Simulation summary

compound  symmetry  method  result
Mg$_3$B$_7$O$_{13}$Cl  F$\bar{4}$3c, No. 219  r2SCAN  mean Bader charge (Mg) 1.78 e; mean Bader charge (B) 2.43 e; mean Bader charge (O) -1.65 e; mean Bader charge (Cl) -0.89 e
ScAg$_2$Bi  P4/mmm, No. 123  r2SCAN  mean Bader charge (Sc) 1.50 e; mean Bader charge (Ag) -0.37 e; mean Bader charge (Bi) -0.77 e
α″-Fe$_8$N  -  r2SCAN  mean Bader charge (Fe) 0.18 e; mean Bader charge (N) -1.47 e
HfRh$_6$As$_4$  P$\bar{6}$m2, No. 187  r2SCAN  mean Bader charge (Hf) 1.84 e; mean Bader charge (Rh) -0.27 e; mean Bader charge (As) -0.06 e
WFePt$_6$  C2/m, No. 12  r2SCAN  mean Bader charge (W) 1.45 e; mean Bader charge (Fe) 1.00 e; mean Bader charge (Pt) -0.41 e
RbZnPS$_4$  P2$_1$/m, No. 11  r2SCAN+rVV10  mean Bader charge (Rb) 0.85 e; mean Bader charge (Zn) 0.98 e; mean Bader charge (P) 1.56 e; mean Bader charge (S) -0.85 e
AcSeCl  Pnma  r2SCAN+rVV10  mean Bader charge (Ac) 2.12 e; mean Bader charge (Se) -1.31 e; mean Bader charge (Cl) -0.80 e
ScZr$_{12}$In$_3$  P4/mmm, No. 123  r2SCAN  mean Bader charge (Sc) 1.19 e; mean Bader charge (Zr) 0.27 e; mean Bader charge (In) -1.48 e
CsMnBr$_2$Cl  P4/mmm, No. 123  r2SCAN+U+rVV10  mean Bader charge (Cs) 0.85 e; mean Bader charge (Mn) 1.41 e; mean Bader charge (Br) -0.74 e; mean Bader charge (Cl) -0.78 e
Rb$_2$LiInF$_6$  Fm$\bar{3}$m, No. 225  r2SCAN  mean Bader charge (Rb) 0.90 e; mean Bader charge (Li) 0.93 e; mean Bader charge (In) 2.16 e; mean Bader charge (F) -0.82 e
YRhB$_4$  I4/mmm, No. 139  r2SCAN  mean Bader charge (Y) 1.92 e; mean Bader charge (Rh) -0.50 e; mean Bader charge (B) -0.36 e
La$_2$CuTe$_4$  P2$_1$/m, No. 11  r2SCAN+rVV10  mean Bader charge (La) 1.72 e; mean Bader charge (Cu) 0.15 e; mean Bader charge (Te) -0.90 e
Li5VO(PO4)2  Ibam  r2SCAN+U  mean Bader charge (Li) 0.90 e; mean Bader charge (V) 1.96 e; mean Bader charge (P) 3.88 e; mean Bader charge (O) -1.58 e
Ag5Zn4Ga  P4/mmm  r2SCAN  mean Bader charge (Ag) -0.29 e; mean Bader charge (Zn) 0.31 e; mean Bader charge (Ga) 0.19 e
Ni8IrS8  Fm-3m  r2SCAN  mean Bader charge (Ni) 0.50 e; mean Bader charge (Ir) 0.57 e; mean Bader charge (S) -0.57 e
Ca2 Pa1 S6 Sc1  No. 14  r2SCAN  mean Bader charge (Ca) 1.56 e; mean Bader charge (Sc) 1.89 e; mean Bader charge (Pa) 2.35 e; mean Bader charge (S) -1.23 e